Computed values

Calculations on a Ga-on-N antisite in wurtzite GaN (charge 0, spin 1, about C3v symmetry, nucleus: Ga with 4 N at 1.93 to 1.96 Å, 4.98 Å from the atom with the most spin, mean of 6 alike) with PBEsol on HSE06 geometries yield a quadrupole coupling eQVzz/h of ⁶⁹Ga of -5.60 MHz and a net spin on the atom (in its Voronoi cell) of 0.010 electrons.